Computed values

At the CCSD(T)//ωB97X-D3(BJ) level, AsBr⁺ formation from gas-phase AsBr2 (e⁻ + AsBr2 → AsBr⁺ + Br + 2e⁻) (remark: not checked against measurements) shows a thermochemical onset at 0 K of 11.23 eV.

According to r2SCAN+rVV10, polar orthorhombic HfO2 (space group Pca2_1) with 12.5% of the cations replaced by Ga and 12.5% by Ta (unstressed, one Hf24Ga4Ta4O64 SQS, +P to −P along the lowest unconstrained path located, 32 f.u. switched) (remark: the saddle is unconfirmed) has a VTS per cation of 32.98 Å^3 and a theoretical electronic band gap (at the transition state) of 4.35 eV.